DFT results

r2SCAN+rVV10 gives LaCuAs (space group P63/mmc) a mass density of 7.24 g/cc, an energy above the lowest-energy combination of other phases of 146 meV per atom, an atomization energy per atom of 4.88 eV atom⁻¹ and a density of states at the Fermi level of 0.78 per eV per atom.
DFT (r2SCAN) predicts that Ba6Ru2NH12F (space group No. 128) has a mass density of 5.42 g/cc, an energy above the lowest-energy combination of other phases of 30 meV per atom and an atomization energy per atom of 3.54 eV atom⁻¹.
r2SCAN+U gives NaNpO4 (space group Cmmm) a mass density of 6.30 g/cc and an energy above the lowest-energy combination of other phases of 96 meV per atom.
DFT (r2SCAN) gives TlPb6BiNiSi6O21 (space group No. 148) a mass density of 6.93 g/cc, an energy above the lowest-energy combination of other phases of 22 meV per atom and an atomization energy per atom of 5.30 eV atom⁻¹.
DFT (r2SCAN) gives Cs2SiO2F2 (space group No. 62) a mass density of 4.05 g/cc, an energy above the lowest-energy combination of other phases of 94 meV per atom and an atomization energy per atom of 4.78 eV atom⁻¹.
optB86b-vdW gives SrPb2 (space group No. 164) a mass density of 8.06 g/cc and a density of states at the Fermi level of 0.085 per eV per atom.
DFT (r2SCAN) predicts that Lu2IBr5 (space group R3m) has a mass density of 3.66 g/cc, an energy above the lowest-energy combination of other phases of 14 meV per atom and an atomization energy per atom of 4.06 eV atom⁻¹.
r2SCAN+rVV10 gives trifluorosulfonium tetrafluoroborate (space group No. 62) a mass density of 2.64 g/cc, an energy above the lowest-energy combination of other phases of -33 meV per atom and an atomization energy per atom of 4.12 eV atom⁻¹.
DFT (r2SCAN) gives Hf3SnO8 (space group No. 71) a mass density of 8.68 g/cc, an energy above the lowest-energy combination of other phases of 46 meV per atom and an atomization energy per atom of 7.03 eV atom⁻¹.
r2SCAN+rVV10 predicts that KNaGa2BiSb7 (space group No. 31) has a mass density of 5.52 g/cc, an energy above the lowest-energy combination of other phases of 18 meV per atom and an atomization energy per atom of 2.76 eV atom⁻¹.
DFT (r2SCAN) gives Be2Si3C4 (space group No. 115) a mass density of 3.04 g/cc, an energy above the lowest-energy combination of other phases of 136 meV per atom and an atomization energy per atom of 5.94 eV atom⁻¹.
DFT (r2SCAN) predicts that rutile-type rhodium dioxide has a mass density of 7.18 g/cc, an energy above the lowest-energy combination of other phases of -211 meV per atom, an atomization energy per atom of 4.65 eV atom⁻¹ and a density of states at the Fermi level of 0.43 per eV per atom. Measurements on it find a density of 7.2 g/cm³ (tetragonal, 298 K).
DFT (r2SCAN) predicts that NiHf2S4 (space group No. 12) has a mass density of 7.17 g/cc, an energy above the lowest-energy combination of other phases of 111 meV per atom and a density of states at the Fermi level of 0.21 per eV per atom.
r2SCAN+rVV10 predicts that NaGeNbO5 (space group Cc) has a mass density of 4.39 g/cc, an energy above the lowest-energy combination of other phases of 14 meV per atom and an atomization energy per atom of 5.71 eV atom⁻¹.
DFT (r2SCAN) predicts that FeNi3 (space group No. 194) has a mass density of 8.89 g/cc, an energy above the lowest-energy combination of other phases of 21 meV per atom, an atomization energy per atom of 4.76 eV atom⁻¹ and a density of states at the Fermi level of 0.65 per eV per atom.
DFT (r2SCAN) predicts that Lu2HgS4 (space group Fd-3m) has a mass density of 6.63 g/cc, an energy above the lowest-energy combination of other phases of -5 meV per atom and an atomization energy per atom of 4.73 eV atom⁻¹.